| compound | space group | system | functional | remark | work function [eV] |
|---|---|---|---|---|---|
| AgCu₆ | #71 | (010) slab, 5.2 Å thick | HSE06 | - | 4.2 |
| PbSnSe₂ | #160 | freestanding sheet, 4L | LDA | doubtful | 5.6 |
| MnFeNi₂ | #160 | (112̄0) slab, 3.7 Å thick | HSE06 | doubtful: the result may owe much to the strain of another method's geometry | 3.5 |
| SrPtZn | #187 | (112̄0) slab, 10.8 Å thick | r2SCAN+rVV10 | - | 3.2 |
| MgAg₂Cu | - | film, in (100) orientation,, t_film ≈ 10 Å, surface ∥ parent {110}_tet, Cd replacing the outermost Ag | HSE06 | - | 3.9 |
| Pt₈Ag | #162 | (0001) slab, 13.6 Å thick | r2SCAN+rVV10 | - | 5.8 |
| MoPtNi2 | I-4m2 | (100) surface, 5.4 Å film | BEEF-vdW | - | 5.0 |
| NbRuP | #62 | (010) slab, 5.6 Å thick | r2SCAN+SOC | - | 4.4 |
| PdCu₂Sn₂ | #187 | (112̄0) slab, 4.4 Å thick | HSE06 | - | 4.6 |
| TaSnSe₂ | #187 | (112̄0) slab, 5.1 Å thick | r2SCAN+SOC | - | 4.7 |
| HfPo | Fm-3m | (001) surface, 5.9 Å film | PBEsol | - | 3.5 |
| LaNiCu₂ | #2 | (001) slab, 6.0 Å thick | SG4 | - | 4.0 |